Calculated properties

CHCHC on O/Rh(211) at an O precoverage of 5.6 atoms/nm², simulation cell of 1.07 nm² in the surface plane by rev-vdW-DF2 (remark: the search may have missed a lower arrangement of the layer) → net Bader charge of the adsorbate -0.33 e, work function change upon adsorption, ΔΦ -0.38 eV, largest harmonic frequency of the adsorbed species 3034 cm⁻¹
decomposition of surface-bound MoO2F to surface-bound MoO2 and F on Mo(110) with 16.9 coadsorbed Si atoms per nm², simulation cell of 1.12 nm² in the surface plane by rev-vdW-DF2 (remark: this method puts whole depositions too far uphill; the surface itself rearranges; the layer rearranges into a higher form than its reference, and a lower one may exist; an adsorbed state may be short-lived) → reaction energy relative to isolated adsorbed species, without coadsorbate interactions -0.55 eV
m-HfO2, H interstitial defect adjacent to a N interstitial defect, charge +1, spin 1/2, about C1 symmetry, nucleus: N with 1 H at 1.05 Å, 1 O at 1.35 Å and 4 Hf at 2.18 to 2.83 Å, part of the defect and with the most spin by DD-PBE0 on HSE06 geometries (remark: this charge is never the stable one; the sign means little, as η is near 1) → ¹⁴N nuclear quadrupole coupling constant -4.78 MHz
InMo6Se8 Chevrel phase, r2SCAN-relaxed structure by r²SCAN + Boltzmann transport with a constant mean free path (remark: this method missed its lab check; the bands' parts of the mean Hall coefficient nearly cancel, so unequal scattering could change even its sign) → effective carrier density derived from the magnitude of the averaged Hall coefficient at 295 K 7.64 ×10²² cm⁻³, μ_Hall/ℓ (T = 295 K, MFP ℓ in nm) 0.193 cm2/V·s
Cl-loss channel forming YClI⁻ in DEA to gaseous YCl2I by CCSD(T)//ωB97X-D3(BJ) (remark: not checked against measurements) → thermochemical reaction threshold ΔE(0 K) 3.57 eV
Cu adatom on bare TiN(111), Ti-terminated, unreacted with the surface by PBEsol (remark: the same calculation in r2SCAN+rVV10 missed its lab check; the program warned about an electronic state; the slab's magnetism may be an artefact) → adatom adsorption energy vs. free atom, sign chosen so that positive means bound 3.85 eV
MgO in the rock-salt structure with Ca occupying 8 of the 16 Mg sites in the cell, single-domain crystal at 0 K modeled by one zero-stress SQS, strain held fixed, space group P1, pseudocubic lattice constants a ≤ b ≤ c by LDA (remark: the same calculation in r2SCAN+rVV10 missed its lab check; r2SCAN+rVV10 misses the rise in permittivity seen in real (Be,Mg)O films) → smallest principal component of the static permittivity tensor 18.8, middle principal value of the diagonalised static permittivity tensor 20.2, largest principal static dielectric constant 25.4
H/Si(001)-(2×1) (fully covered apart from the reacting sites), band of the symmetric Si-H stretch of SiH2 bonded to two Si (one mode per cell) at the reacting site after the step Si2H6(g) → Si2H5* + H* (at the two atoms of one dimer (bare Si and bare Si)), lateral cell size 2.4 nm² by r²SCAN+rVV10 (remark: the product may have lower forms) → mean bond length ⟨r⟩ of the stretching bonds 1.491 Å, bond-parallel Cartesian force constant k_∥ between the two bonded atoms 16.1 eV/Å²
gas-phase reaction TiCl2(OiPr)2 → TiCl2(OiPr) + OiPr by CCSD(T)//PBE0-D3(BJ) (remark: not checked against measurements) → bond dissociation enthalpy at 298 K 419.9 kJ/mol
gas-phase dissociative ionization e⁻ + SiH2(SMe2) → SiH2⁺ + Me2S + 2 e⁻ by B2GP-PLYP-D3(BJ)//ωB97X-D3(BJ) (remark: not checked against measurements) → thermochemical reaction threshold ΔE(0 K) 10.05 eV
hydroxylated β-Ga2O3(010) slab with initial terminal and bridging OH densities of 5.8 and 5.8 nm⁻², respectively, and Cl in place of 11.6 OH per nm², lateral cell area of 1.37 nm² by HSE06//r²SCAN+rVV10 (remark: a rebuilt layer, which a real surface needn't reach) → vacuum potential energy step change from the unmodified surface, relative to the deep-slab potential 1.58 eV
bare WC(0001), ending in W, H2 adsorbed, at a gas pressure of 10 Pa, in a 0.88 nm² simulation cell by transition-state theory on r²SCAN+rVV10 (remark: not checked against measurements) → log10 of the equilibrium fractional coverage of the molecular (non-dissociated) precursor state at 250 °C, ignoring its reactions -5.0
one Mn atom on free-standing graphene with a 21.8° tilt boundary of pentagons and heptagons by r²SCAN+rVV10 (remark: this method missed its lab check) → binding strength at the deepest site, measured from the isolated atom (positive if bound) 1.01 eV, transition-state energy relative to the isolated atom, for passage through the sheet 4.18 eV, most favorable site energy measured from bulk manganese 2.45 eV, formation energy of the pass-through transition state, referenced to bulk Mn 7.63 eV, relative energy of the deepest site (zero: adatom on pristine sheet) -0.60 eV, E_TS for penetration vs. adatom on the pristine sheet 4.59 eV
fluorinated wurtzite ZnO(0001) (5.6 bridging F/nm²) after adsorption of 1.8 HF/nm², removal of one surface atom as H2O(g), lateral cell area of 1.08 nm² by rev-vdW-DF2//r²SCAN+rVV10 (remark: not checked against measurements; a rebuilt layer, which a real surface needn't reach; an upper bound; the polar slab has an unscreened field) → removal energy at the easiest site found, with any ligands taken from the surface 1.93 eV
low-density amorphous structure of InGaZnO4 at 5.53 grams per cubic centimetre, O atom (bonded to 3 In and 1 Ga at 1.89 to 2.26 Å), defect-free, melt-quenched sample 3 by HSE06 on r²SCAN geometries (remark: such values missed their lab check; a learned potential made the glass) → ¹⁷O quadrupolar coupling constant C_Q 2.17 MHz
clean W(110), reaction HfI4 → HfI3* + I* at a full inhibitor layer of bis(dimethylamino)dimethylsilane (bound by SiMe2(NMe2)2 → SiC4H12N* + C2H6N*; 1.3 per nm²), lateral cell area: 1.48 nm² by r²SCAN+rVV10 (remark: the inhibitors move aside, over an unknown barrier) → QTAIM charge of the reacting Hf atom at the transition state 1.53 e, QTAIM charge of the reacting I atom at the transition state -0.43 e
gas-phase dissociative ionization e⁻ + AcOMe → CH3OCO⁺ + CH3 + 2 e⁻, parent molecule: methyl acetate by B2GP-PLYP-D3(BJ)//ωB97X-D3(BJ) (remark: this method's mean absolute error is over its lab check's limit) → thermochemical reaction threshold ΔE(0 K) 11.23 eV
surface reaction CH3OH_ads → CH3_ads + OH_ads on Al3Ta(110), Al termination by optB88-vdW//rev-vdW-DF2 (remark: not checked against measurements) → reaction energy relative to isolated adsorbed species, without coadsorbate interactions -1.67 eV
3C-SiC, Pd interstitial defect, ground-state configuration along the migration path by r2SCAN (remark: a rival form or path lies close; not checked against measurements) → isotropic elastic dipole in charge state 0 (positive for lattice expansion) 25.4 eV
the gas-phase dissociative electron attachment e⁻ + CuCp(N2) → CuCp⁻ + N2 by PBE0-D3(BJ)//ωB97X-D3(BJ) (remark: not checked against measurements; a structure keeps a stray imaginary mode) → thermochemical reaction threshold ΔE(0 K) 0.30 eV
gaseous PdOCl, name: chlorooxopalladium by binary-encounter-Bethe (BEB) theory on Hartree-Fock orbitals with an ωB97M-V threshold (remark: not checked against measurements; its ionization threshold is unsure; Hartree-Fock's electronic state may differ from DFT's) → maximum total electron-impact ionization cross section 9.21 Å², peak position of the electron-impact ionization cross section 81 eV
t-HfO2:Al (P42/nmc) with 6.25% Al on the cation sublattice and 1.56% charge-compensating V_O on the O sublattice, film constrained in plane to the (111) net of the polar phase, biaxially strained by -1%, own lowest-energy orientation, alloy modeled by one Hf30Al2O63 SQS by LDA (remark: the same calculation in r2SCAN+rVV10 missed its lab check; the tetragonal cell is distorted, and is tetragonal only on average) → relative energy with respect to the ferroelectric Pca2_1 film 10.8 meV per formula unit
an O vacancy holding one H in amorphous In-Ga-Zn oxide (In:Ga:Zn = 3:2:1), mean over sites by r2SCAN (remark: a learned potential made the glass; not checked against measurements; the RPA puts such levels lower in energy; leaves out sites that trap nothing, so probably too deep for the whole film; some of its traps are shallow in r2SCAN, and may ionise in a larger cell) → (-/+) charge transition level below the CBM -0.94 eV, E_C − ε(+1/-1) after any downhill hop in each charge state -1.00 eV
aqueous GeH(GeH3)2-SiH3 + HF2⁻ reaction (Ge–Si cleavage, SiGe cluster model), with 3 extra water molecules treated explicitly, 1 mol L⁻¹ etchant, direct pathway involving no adduct by ωB97M-V/SMD//B3LYP-D4 (remark: this method missed its lab check) → free energy of the pre-reaction complex with respect to the isolated reactants at 25 °C 31.6 kJ/mol, G_rel of the intermediate after bond scission and attachment of a new group to the center (25 °C, reference: separated reactants) 173.8 kJ/mol, ΔG(TS2) vs. separated reactants (Ge–O formation, 2 H transfers, 25 °C) 178.0 kJ/mol, G_rel of the product complex (25 °C, reference: infinitely separated reactants) 25.4 kJ/mol